Calculated properties

Formula & System & Functional & In 3d5/2 CLS relative to the substrate component [eV] \\
\hline
bare (111) surface of cubic bixbyite In$_2$O$_3$ & surface In atom (bonded to 5 O, and to O of the adsorbate; 0.9 Å below the adsorbate-free surface's top heavy atom) beside intact adsorbed iPrOH, coverage 0.56 × 10¹⁴ cm⁻² & HSE06 ΔSCF on r2SCAN+rVV10 geometries & -0.07 \\